Calculated properties

formula & space group & system & theory & remark & result & expt. \\
\hline
cubic Fe$_7$Rh & Im$\bar{3}$m & neutral point defect Fe$_{Rh}$, 32-atom host supercell & DFT-PBEsol & - & density of electronic states g(E) within roughly 0.4 eV on either side of the Fermi level 0.905 states/eV per atom; spin polarization ratio near the Fermi energy 21.75 %; M$_{tot}$ per cell 71.18 Bohr magnetons; highest spin moment of any atom 2.504 Bohr magnetons & - \\
tetragonal LiRaAgAs$_2$ & I$\bar{4}$m2 & - & DFT-PBEsol & - & density of electronic states g(E) within roughly 0.4 eV on either side of the Fermi level 0.253 states/eV per atom & - \\
orthorhombic zinc monoselenide & Pmmn & (010) slab, 6.1-Å-thick slab & WC & - & ionization energy 5.77 eV & ZnSe (phase not stated): ionisation energy = 6.82 eV (photothreshold) \\
Ag4Te11SI4 & P1 & far pair & hybrid DFT (HSE06) & - & theoretical widest band gap in the vicinity of the Fermi level 1.836 eV; theoretical E$_{LUMO}$ − E$_{HOMO}$ 1.836 eV; pair interaction energy (negative = attractive) -0.036 eV & - \\
tetragonal Ti$_2$CrCo & P4/mmm & (110) slab, 8.4-Å-thick slab & DFT-PBEsol & - & WF 4.37 eV & - \\
AlSi2O6 & C222 & neutral Al vacancy, 36-atom cell & DFT (r2SCAN) & - & density of electronic states g(E) within roughly 0.4 eV on either side of the Fermi level 0.702 states/eV per atom & - \\
monoclinic silver antimony disulfide & P2/c & (001) slab, 10.8-Å-thick slab & DFT (r2SCAN) & - & ionization energy 5.58 eV & - \\
tetragonal CuSn$_3$O$_4$ & I4mm & - & r2SCAN+D3(BJ) & - & ΔE$_f$ -1.19 eV atom⁻¹ & - \\
monoclinic NiNb$_2$S$_6$ & C2/m & neutral point defect Vac$_{Nb}$, relative to the pure elements, supercell of 27 atoms & rVV10 & - & formation energy E$_f$ 5.99 eV & - \\
orthorhombic In$_3$GaP$_4$ & Pmm2 & neutral point defect Vac$_{Ga}$, 32-atom host supercell & DFT-PBEsol & doubtful: the moment doesn't fit the electron count, so bands are partly filled on this k-mesh & M$_{tot}$ per cell 0.831 Bohr magnetons; highest spin moment of any atom 0.075 Bohr magnetons & - \\
orthorhombic magnesium germanium nitride & Pna2$_1$ & point defect Ti$_{Ge}$, 1/8 substitution & hybrid DFT (HSE06) & - & substitution energy E$_{sub}$ -2.79 eV & - \\
Zr3NbBi & C2/m & (100) surface, 10.9 Å film & OFR2 & - & WF 3.53 eV & - \\
Mn3Co7Pt2 & Pm & Ni substituting for Co (site 2 of 4), 1 in 14 & N12 & - & density of electronic states g(E) within roughly 0.4 eV on either side of the Fermi level 1.569 states/eV per atom; spin polarization ratio near the Fermi energy 37.52 %; M$_{tot}$ per cell 18.83 Bohr magnetons; highest spin moment of any atom 2.487 Bohr magnetons & - \\
monoclinic Ca$_3$Ga$_2$Ge$_4$ & C2/m & - & DFT-PBEsol & - & density of electronic states g(E) within roughly 0.4 eV on either side of the Fermi level 0.236 states/eV per atom & - \\
β-Mn-type Mo$_3$Al$_2$C & - & point defect Zn$_{Al}$, 1/16 substitution & HISS & doubtful: the cells may differ in a second way, such as a distortion that only some of them made, so their differences needn't come from the stated change & density of electronic states g(E) within roughly 0.4 eV on either side of the Fermi level 0.405 states/eV per atom & - \\
rhombohedral K$_2$Na$_2$HgAs$_2$ & R$\bar{3}$m & (11$\bar{2}$0) slab, 13.3-Å-thick slab & hybrid DFT (HSE06) & - & surface energy per unit area 0.27 J/m2 & - \\